Calculated properties

1. tetragonal Sr₂PbTiO₆ in P4mm, no. 99, Ta_{Ti}, sublattice concentration 1/4: DFT-PBEsol (remark: doubtful: it includes the strain energy of another functional's geometry) energy of substitution -0.03 eV
2. trigonal Cd₃SSeTe in P3m1, no. 156, Br_{S} (site 2 of 2), sublattice concentration 1/6: DFT-r2SCAN energy of substitution 0.71 eV
3. tetragonal Y₂BiO₂ in I4/mmm, no. 139, N_{O}, at a (001) biaxial strain of -0.75% (ordered structure's axes), site fraction 1/10: DFT-r2SCAN energy of substitution 4.29 eV
4. rhombohedral TaRu in R3̄m, no. 166, Nb_{Ta}, sublattice concentration 1/16: DFT-PBE (remark: doubtful: it includes the strain energy of another functional's geometry) energy of substitution 0.18 eV
5. rhombohedral GeSb₂Se₄ in R3m, no. 160, In_{Ge}, sublattice concentration 1/4: DFT (LDA) (remark: doubtful) energy of substitution -0.48 eV
6. Ge2SbGaTe4Se in P3m1, Si substituting for Sb, 1 in 4: MACE-MPA-0 (machine-learned potential) (remark: doubtful: it includes the strain energy of another functional's geometry) energy of substitution 0.63 eV
7. rhombohedral ScAlO₃ in R3c, no. 161, In_{Al}, sublattice concentration 1/8: DFT-PBEsol (remark: doubtful) energy of substitution 4.40 eV
8. Ti2NbVO8 in P1, Pb substituting for Ti (site 2 of 2), 1 in 6: DFT-r2SCAN (remark: doubtful: it includes the strain energy of another functional's geometry) energy of substitution 6.31 eV